DFT results

Ca2Rh12Sn7 in P-6 by r2SCAN => density 9.33 g/cm³, formation energy with respect to competing phases 36 meV atom⁻¹, energy of cohesion 4.86 eV atom⁻¹, density of states at the Fermi energy 0.58 per eV per atom
AgCuZnGeTe4 in I-4 by r2SCAN+rVV10 => density 6.01 g/cm³, formation energy with respect to competing phases 3 meV atom⁻¹, energy of cohesion 3.08 eV atom⁻¹
Rb2TeCl4 in P4/mmm by r2SCAN+rVV10 => density 3.11 g/cm³, formation energy with respect to competing phases 55 meV atom⁻¹, energy of cohesion 2.92 eV atom⁻¹
Fe7Re(PO4)8 in Pm by r2SCAN+U => density 4.01 g/cm³, formation energy with respect to competing phases 46 meV atom⁻¹, density of states at the Fermi energy 0.19 per eV per atom
Ce2Mg6Si3 in P-62m by r2SCAN => density 3.39 g/cm³, formation energy with respect to competing phases 45 meV atom⁻¹, energy of cohesion 3.25 eV atom⁻¹, density of states at the Fermi energy 0.17 per eV per atom
V2Ru3Ge2 in R3m by r2SCAN => density 9.03 g/cm³, energy of cohesion 5.55 eV atom⁻¹
wolframite-type NiMoO4 in P2/c by r2SCAN => density 5.77 g/cm³, energy of cohesion 5.45 eV atom⁻¹
TcAs4 in P-1 by r2SCAN => density 6.80 g/cm³, formation energy with respect to competing phases -18 meV atom⁻¹, energy of cohesion 3.74 eV atom⁻¹
CsGaS3 in P2_1/c by r2SCAN => density 3.32 g/cm³, formation energy with respect to competing phases 7 meV atom⁻¹, energy of cohesion 3.46 eV atom⁻¹
W3Re in Fm-3m by r2SCAN => density 19.61 g/cm³, formation energy with respect to competing phases 37 meV atom⁻¹, energy of cohesion 7.83 eV atom⁻¹, density of states at the Fermi energy 0.65 per eV per atom
Zr6NiSn2 in P-62m by r2SCAN => density 7.23 g/cm³, formation energy with respect to competing phases -6 meV atom⁻¹, energy of cohesion 5.52 eV atom⁻¹, density of states at the Fermi energy 0.82 per eV per atom
Fe8Al2Si in C2/m by r2SCAN => density 6.66 g/cm³, formation energy with respect to competing phases 41 meV atom⁻¹, energy of cohesion 4.64 eV atom⁻¹, density of states at the Fermi energy 0.58 per eV per atom
GaAs in I4/mmm by r2SCAN+rVV10 => density 6.12 g/cm³, formation energy with respect to competing phases 440 meV atom⁻¹, energy of cohesion 3.05 eV atom⁻¹, density of states at the Fermi energy 0.38 per eV per atom; vs experimental value: GaAs (phase not stated): density 5317 kg/m³ (4 K); GaAs (zincblende, F-43m): cohesive energy 3.25 eV per atom
SmNi2P2 in I4/mmm by r2SCAN => density 7.62 g/cm³, formation energy with respect to competing phases -16 meV atom⁻¹, density of states at the Fermi energy 0.33 per eV per atom
Pr2Ni3Ga in Imm2 by r2SCAN => density 7.48 g/cm³, formation energy with respect to competing phases 28 meV atom⁻¹, density of states at the Fermi energy 0.72 per eV per atom
MgCoAl2 in Cmcm by r2SCAN => density 3.69 g/cm³, formation energy with respect to competing phases 145 meV atom⁻¹, energy of cohesion 3.59 eV atom⁻¹, density of states at the Fermi energy 0.50 per eV per atom
InGa3O6 in Cm by r2SCAN => density 6.10 g/cm³, formation energy with respect to competing phases 23 meV atom⁻¹, energy of cohesion 4.77 eV atom⁻¹
beta-MgPd3 by r2SCAN => density 9.39 g/cm³, formation energy with respect to competing phases 8 meV atom⁻¹, energy of cohesion 3.96 eV atom⁻¹, density of states at the Fermi energy 0.92 per eV per atom
Sc4C5 in Pbam by r2SCAN => density 3.45 g/cm³, formation energy with respect to competing phases 19 meV atom⁻¹, energy of cohesion 6.57 eV atom⁻¹, density of states at the Fermi energy 0.31 per eV per atom
CaMgPt2P2 in P-3m1 by r2SCAN => density 7.72 g/cm³, formation energy with respect to competing phases 87 meV atom⁻¹, energy of cohesion 4.65 eV atom⁻¹, density of states at the Fermi energy 0.54 per eV per atom
Th2Mn12P7 in P-6 by r2SCAN+rVV10 => density 7.36 g/cm³, formation energy with respect to competing phases 8 meV atom⁻¹, energy of cohesion 4.50 eV atom⁻¹, density of states at the Fermi energy 0.52 per eV per atom
Li4Ce3Ge4 in Immm by r2SCAN+rVV10 => density 5.52 g/cm³, formation energy with respect to competing phases -15 meV atom⁻¹, energy of cohesion 3.95 eV atom⁻¹, density of states at the Fermi energy 0.59 per eV per atom
MgCd3O4 in P-43m by r2SCAN => density 5.88 g/cm³, formation energy with respect to competing phases 109 meV atom⁻¹, energy of cohesion 3.60 eV atom⁻¹
CaMn7O12 in Im-3 by r2SCAN => density 5.14 g/cm³, formation energy with respect to competing phases -8 meV atom⁻¹, energy of cohesion 5.17 eV atom⁻¹, density of states at the Fermi energy 0.13 per eV per atom
YCuTe2 in P2/m by r2SCAN+rVV10 => density 6.16 g/cm³, formation energy with respect to competing phases 22 meV atom⁻¹, energy of cohesion 4.43 eV atom⁻¹
Zr3ZnO in Cmcm by r2SCAN => density 6.96 g/cm³, formation energy with respect to competing phases -12 meV atom⁻¹, energy of cohesion 5.61 eV atom⁻¹, density of states at the Fermi energy 0.63 per eV per atom
Fe5Co in P-3m1 by r2SCAN => density 8.13 g/cm³, formation energy with respect to competing phases 12 meV atom⁻¹, energy of cohesion 4.75 eV atom⁻¹, density of states at the Fermi energy 0.64 per eV per atom
MnZr8Ge7O32 in C2 by HSE06 => density 6.01 g/cm³, formation energy with respect to competing phases 25 meV atom⁻¹
Ca3In2Br8 in R-3m by r2SCAN+rVV10 => density 3.51 g/cm³, formation energy with respect to competing phases 36 meV atom⁻¹, energy of cohesion 3.62 eV atom⁻¹
Ba3Al2Sn2 in Immm by r2SCAN => density 4.62 g/cm³, formation energy with respect to competing phases -13 meV atom⁻¹, energy of cohesion 3.47 eV atom⁻¹, density of states at the Fermi energy 0.35 per eV per atom
Sc3SbSe2 in C2/c by PBEsol => density 5.41 g/cm³, formation energy with respect to competing phases 37 meV atom⁻¹, density of states at the Fermi energy 0.50 per eV per atom
Ag16Hg8Sn7VSe8S24 in Cm by r2SCAN+rVV10 => density 5.89 g/cm³, formation energy with respect to competing phases 42 meV atom⁻¹, energy of cohesion 3.13 eV atom⁻¹